Simulation summary

the (101̄0) 6H-ZnS surface (slab thickness = 4.4 Å) was studied in HSE06@PBE, where its ionization potential (IP) equals 5.7 eV. Experimentally, ZnS (phase not stated) has an ionisation energy of 7.5 eV (photothreshold). Within LDA, In₂Al₅Ga₃Sb₁₀ (Pm) is found to have a mixing energy relative to InGa₄Sb₅ and InAl₄Sb₅ in the R3m structure of 2.359 meV atom⁻¹. Within r2SCAN, Al₅P₃As₂ (R3m) is found to have an a of 3.926 angstrom and a c-axis length of 48.10 angstrom. Within LAK, a 2D slab of SnGeSe₄ is found to have an EA of 5.3 eV. Within optB88-vdW, a 2D slab of AgNO₂ (Imm2) (2-layer stack) is found to have an EA of 5.6 eV. Within PBE+D3(BJ), a 2D slab of AlVSe₄ (P2/m) (2-layer stack) is found to have a magnetic moment of 0.0 μB/atom. Within r2SCAN, the (010) PdNiSi₂ surface (Pmn2₁) (slab thickness = 10.7 Å) is found to have a work function φ of 4.8 eV. Within PBE+D3(BJ), the (001) surface of rock-salt AgBr (Fm-3m) (5.8 Å film) is found to have a specific surface energy of 0.3 J m-2. A (101̄0) slab of breithauptite (NiSb) (slab thickness = 13.7 Å) was studied in LDA, where its density of states within about 0.2 eV of the Fermi energy equals 0.598 states/eV per atom. Au on the Cd site in CdTe (I4̄m2) (+0.75% biaxial strain in the (001) plane, 1/16 doping) was studied in LDA (remark: doubtful: it includes the strain energy of another functional's geometry), where its ΔE_sub equals 1.3 eV. Within BLYP, InAl₂N₃ (P3m1) (remark: doubtful: it includes the strain energy of another functional's geometry) is found to have a formation energy per atom of -0.9 eV atom⁻¹. As on the S site in ZrHfS₂Se₂ (P3̄m1) (1 of 8 replaced) was studied in LDA (remark: doubtful: it includes the strain energy of another functional's geometry), where its ΔE_sub equals 2.5 eV. the (010) SiGe surface (Imm2) (3.9 Å slab, dangling bonds saturated with H) was studied in HSE06@PBE, where its EA equals 2.6 eV. A neutral Pt vacancy (site 1 of 3) in SnPt3S2Se6 (P3m1) (36-atom cell) was studied in PBE+D3(BJ) (remark: doubtful: it relaxed to a cell whose proportions differ from the given one's by over 8%), where its density of states within about 0.4 eV of the Fermi energy equals 0.328 states/eV per atom. the (0001) beta-Ge₃N₄ surface (slab thickness = 6.2 Å) was studied in PET-OMat-S (machine-learned potential), where its specific surface energy equals 1.9 J m-2. Ge on the P site in BP (R3̄m) (6.25% Ge doping) was studied in GFN1-xTB (tight binding), where its computed largest energy gap near the Fermi level equals 0.868 eV and its computed E_LUMO − E_HOMO equals 0.000 eV. Experimentally, undoped BP (F-43m) has a band gap of 2.0 eV (298 K).